Simulation summary

[r2SCAN] ordered CdS0.4Se0.2Te0.4 in Cm, monoclinic, point defect Se_S (q = 0) (site 1 of 2), 30 atoms per supercell, pure elements as reference: formation enthalpy = 0.1 eV
[HSE06] NbCrN in P4/nmm, neutral Nb vacancy, 24-atom cell, from the pure elements (remark: doubtful: it includes the strain energy of another functional's geometry): formation enthalpy = 3.9 eV
[PBEsol] TiW2Mo4Al in R-3m, neutral Al-on-Ti antisite, 32-atom cell, from the pure elements: formation enthalpy = 0.8 eV
[r2SCAN] In4Ga2As5Sb in P2, neutral As vacancy (site 2 of 3), 24-atom cell, from the pure elements: formation enthalpy = 2.9 eV
[r2SCAN+SOC] Cd7HgS7Se in R3m, neutral Se-on-S antisite (site 6 of 7), 48-atom cell, from the pure elements (remark: doubtful: it includes the strain energy of another functional's geometry): formation enthalpy = 0.1 eV
[PET-OMat-S (machine-learned potential)] Ti3Nb3Co7 in R3m, neutral Co-on-Ti antisite (site 2 of 3), 52-atom cell, from the pure elements: formation enthalpy = 0.8 eV
[r2SCAN-L] AuCa2Sr2 in C2/m, monoclinic, point defect V_Au (q = 0), 30 atoms per supercell, pure elements as reference (remark: doubtful: it includes the strain energy of another functional's geometry): formation enthalpy = 1.9 eV
[SevenNet-0 (machine-learned potential)] ScNbPt2Sn2 in Pmn21, neutral Sc vacancy, 24-atom cell, from the pure elements: formation enthalpy = 2.6 eV